low-cristobalite SiO2(101) (single-silanol coverage: 4.9 nm⁻²), band of the rock of CH3 bonded to Si (mixed with the antisymmetric Si-C stretch of CH3 bonded to Si; the 2nd highest in wavenumber of 3 such; 2 modes per cell) at the reacting site before the step O-SiMe3* + AlCl3 → O-AlCl2* + SiMe3Cl (earlier: SiMe3(NMe2) binds at O-H and loses NMe2 as HNMe2), A_cell = 1.6 nm²
functional: r2SCAN+rVV10
contribution of the assigned motion to the band: 57 %

gaseous Mo(vinyl)F5, name: pentafluoro(vinyl)molybdenum
functional: binary-encounter-Bethe (BEB) theory on G0W0 levels//ωB97X-D3(BJ)
remark: not checked against measurements
total electron ionization (EI) cross-section maximum: 14.8 Å²
electron ionization (EI) cross-section peak energy: 102 eV

amorphous indium-zinc oxide (1:3 In:Zn), O atom (of those within 4 Å) whose 1s level changes most at an O vacancy (charge 0)
functional: LAK ΔSCF on r2SCAN geometries
remark: not checked against measurements; a learned potential made the glass; most sites may ionize in a larger cell; some sites aren't minima in HSE06; some sites include a lasting rearrangement of the glass
site-averaged O 1s CLS (27 sites, site BE minus mean O BE in the defect-free film): -0.05 eV
lowest O 1s core-level shift among 27 sites, relative to the mean O 1s binding energy of the defect-free film: -0.85 eV
highest O 1s core-level shift among 27 sites, relative to the mean O 1s binding energy of the defect-free film: 0.83 eV
1-sigma scatter of the oxygen 1s core-electron binding energy shift (ΔCEBE) across 27 sites: 0.34 eV
mean O 1s binding-energy shift of the 3 sites coordinated by 2 In and 2 Zn, referenced to the mean for O in the defect-free film: -0.22 eV
mean O 1s binding-energy shift of the 4 sites coordinated by 3 In and 1 Zn, referenced to the mean for O in the defect-free film: -0.30 eV

β-Ga2O3 (C2/m), Bi on Ga's site, charge +1, spin 1/2, on the Ga site with 6 O at a mean 2.00 Å, about Cs symmetry, nucleus: Bi with 6 O at 2.14 to 2.25 Å, part of the defect and with the most spin
functional: DD-PBE0 on HSE06 geometries
Voronoi atomic spin population ρ: 0.217 electrons

C (Fd-3m), Li on an interstitial site at the Shockley partial with a 30° angle between Burgers vector and dislocation line, Burgers vector 1/6⟨112⟩, line along ⟨110⟩, glide plane (111), core structure: glide set, with its core atoms paired along the line, one defect per 10.1 Å of line
functional: HSE06 on r2SCAN geometries
remark: the same calculation in r2SCAN missed its lab check in Si
dislocation binding energy for a Fermi level 0.07 eV above the valence band maximum, positive if attractive: 2.78 eV
dislocation binding energy for a Fermi level 5.13 eV above the valence band maximum, positive if attractive: 5.65 eV

N(CH3)2 adsorbed on the Si-terminated NbSi2(10-12) surface precovered with 13.7 Si atoms/nm², lateral cell area: 1.53 nm²
functional: optB88-vdW//rev-vdW-DF2
remark: the same calculation in rev-vdW-DF2 missed its lab check on clean surfaces; the surface itself rearranges; the layer rearranges into a higher form than its reference, and a lower one may exist; the layer has a lower arrangement that the search missed
reaction energy to form it from the gases CH4, NH3 and H2: 0.70 eV
shift in adsorption energy vs. the clean surface (positive if weaker): 0.20 eV

amorphous HfO2 on amorphous InGaZn4O7, O atom (bonded to 1 H at 0.97 Å, 1 Zn at 1.96 Å and 1 Hf at 2.18 Å; bonded to the added H; 0.7 Å into the amorphous InGaZn4O7 from the interface) at an O vacancy with added 2 H (charge +4; 2.0 Å into the amorphous InGaZn4O7 from the interface) in a stack
functional: HSE06 ΔSCF
remark: atoms' shifts narrowly missed their lab check; one small model of the interface; includes a wider rearrangement of the stack; the passivant doesn't stay bonded at the defect
O 1s core-level shift with respect to the mean binding energy in the interior of a-InGaZn4O7 without the defect: 1.65 eV

the aqueous cleavage of the Si-Ge bond of Si(OH)3-GeH3 (a cluster model of SiGe) by acid hydrolysis with H3O⁺, 3 further explicit waters, etchant at 1 mol/L, associative path
functional: B3LYP-D4/C-PCM
remark: this method missed its lab check; probably too high, as the hydronium must stay beside the bond; ωB97M-V's barriers for Ge and SiGe are far above those from measured etch rates
ΔG at 25 °C from the lower to the upper of the two points defining the ωB97M-V barrier: 133.3 kJ/mol

atomic H adsorbed on Ru(0001) precovered with 2.9 CH2CHCH2 per nm², 1.02 nm² cell
functional: rev-vdW-DF2
smallest bond length between H of the adsorbate and Ru of the surface: 1.85 angstrom

individual Ag atom on the (111) surface of Au
functional: transition-state theory on PBEsol with r2SCAN+rVV10's prefactor
remark: the same calculation in r2SCAN+rVV10 missed its lab check on barriers; only a scale, as the barrier is under 3 kT
single-path hopping rate in the most favourable direction at 250 °C: 1.7e+11 s⁻¹
single-path hopping rate in the most favourable direction at 400 °C: 2.8e+11 s⁻¹

Cu6Sn5 (C2/c), η′-phase structure, axes b < c < a, β = 98°, in shear on (100) along [010], other stresses relaxed
functional: r2SCAN
strain energy at 19% shear strain: 75.2 meV/atom
strain energy at 21% shear strain: 89.1 meV/atom
strain energy at 24.5% shear strain: 112.8 meV/atom

the aqueous cleavage of the Si-Si bond of Si(SiH3)F2-SiH3 (a cluster model of silicon) by HF2⁻, no further explicit waters, etchant at 1 mol/L, associative path
functional: ωB97M-V/SMD//B3LYP-D4
remark: this method missed its lab check; with so few waters the barrier may be far off
overall free-energy barrier ΔG‡ (25 °C, largest climb from the reactants or any earlier minimum): 61.0 kJ/mol
log10 of the Eyring rate constant per bond (s⁻¹) at 25 °C and 1 M etchant: 2.1
dilute-limit log k at 25 °C (k = second-order Eyring rate constant per bond in M⁻¹ s⁻¹): 5.3

perovskite cell of 8 BaTiO3 units with co-substitution of 4 Ba by Na and 4 Ti by Ta, single special quasirandom structure, fully relaxed (zero stress), SG Cc
functional: HSE06 on r2SCAN+rVV10 geometries
remark: not checked against measurements
computed electronic band gap: 3.49 eV

SiO2/4H-SiC(1-100) stack, C atom (bonded to 4 Si at 1.87 to 1.89 Å; 3.2 Å from the defect's centre; 3.7 Å into the 4H-SiC from the interface) at a C vacancy (charge 0; 5.6 Å into the 4H-SiC from the interface) in a stack
functional: HSE06 ΔSCF
remark: atoms' shifts narrowly missed their lab check; one small model of the interface
XPS binding-energy shift of C 1s from the same atom's defect-free value: -0.21 eV

bare β-Si3N4(0001), C atom (bonded to 3 H and Si; C-Si 1.86 Å) of intact adsorbed SiMe3(NHSiMe3), coverage 0.67 per nm²
functional: r2SCAN+rVV10
remark: the surface is metastable, as it has a lower form; at best metastable, as a reacted form is lower
r(C-H): 1.09 angstrom
height h above the top non-H atom of the adsorbate-free slab: 2.0 angstrom

bond-breaking step H2O* → OH* + H* on chlorine-precovered molybdenum (110), 5.3 Cl nm⁻², lateral cell area: 1.12 nm²
functional: rev-vdW-DF2
remark: this method missed its lab check on clean surfaces' barriers; any barrier to entering the layer is left out
saddle-point energy with respect to the gaseous reactant: 0.15 eV